Computed values

[r2SCAN] tetragonal LiCeCd6 intermetallic (P4/mmm): number of 5d electrons per cerium atom in filled states = 3.3, occupied Ce 5d band center relative to the Fermi level = -1.66 eV, number of 4f electrons per cerium atom in filled states = 1.1, occupied Ce 4f band center relative to the Fermi level = -0.50 eV, number of 4d electrons per cadmium atom in filled states = 10, occupied Cd 4d band center relative to the Fermi level = -9.11 eV
[r2SCAN+rVV10] monoclinic thallium bismuth plutonium selenide Tl3Bi2PuSe6 (C2/m): number of 6s electrons per thallium atom in filled states = 1.9, centre of gravity of the occupied Tl 6s states with respect to the top of the valence band = -4.78 eV, number of 6p electrons per thallium atom in filled states = 1.0, number of 6s electrons per bismuth atom in filled states = 2.0, centre of gravity of the occupied Bi 6s states with respect to the top of the valence band = -10.47 eV, number of 6p electrons per bismuth atom in filled states = 2.2
[r2SCAN+rVV10] monoclinic thallium cerium vanadium selenide Tl3Ce2VSe6 (C2/m): number of 4f electrons per cerium atom in filled states = 1.1, occupied Ce 4f band center relative to the Fermi level = -0.40 eV
[r2SCAN+rVV10] K3NpPu3S8 (R-3m): number of 3p electrons per potassium atom in filled states = 6.0, centre of gravity of the occupied K 3p states with respect to the top of the valence band = -14.10 eV, number of 6d electrons per neptunium atom in filled states = 2.3, number of 5f electrons per neptunium atom in filled states = 3.9, centre of gravity of the occupied Np 5f states with respect to the top of the valence band = -1.41 eV, number of 6d electrons per plutonium atom in filled states = 2.0
[r2SCAN+rVV10] Cs5PbS4 (Pmmn): number of 5p electrons per cesium atom in filled states = 6.0, centre of gravity of the occupied Cs 5p states with respect to the top of the valence band = -9.21 eV, number of 6s electrons per lead atom in filled states = 1.7, centre of gravity of the occupied Pb 6s states with respect to the top of the valence band = -7.87 eV, number of 6p electrons per lead atom in filled states = 1.8, number of 3p electrons per sulfur atom in filled states = 5.1
[r2SCAN+U] orthorhombic As1 Ca1 Co1 O5 (P2_12_12_1): number of 3d electrons per cobalt atom in filled states = 6.8, centre of gravity of the occupied Co 3d states with respect to the top of the valence band = -4.54 eV, number of 4s electrons per arsenic atom in filled states = 0.5, centre of gravity of the occupied As 4s states with respect to the top of the valence band = -8.98 eV, number of 4p electrons per arsenic atom in filled states = 1.2, centre of gravity of the occupied As 4p states with respect to the top of the valence band = -5.23 eV
[r2SCAN+rVV10] tetragonal lanthanum cerium silver antimonide LaCeAg2Sb4 (P4mm): number of 5p electrons per antimony atom in filled states = 3.5, occupied Sb 5p band center relative to the Fermi level = -2.49 eV
[r2SCAN] monoclinic barium tin phosphide Ba6Sn2P (P2_1/c): number of 5p electrons per barium atom in filled states = 6.0, centre of gravity of the occupied Ba 5p states with respect to the top of the valence band = -13.90 eV, number of 5s electrons per tin atom in filled states = 1.8, centre of gravity of the occupied Sn 5s states with respect to the top of the valence band = -5.92 eV, number of 5p electrons per tin atom in filled states = 4.3, centre of gravity of the occupied Sn 5p states with respect to the top of the valence band = -0.48 eV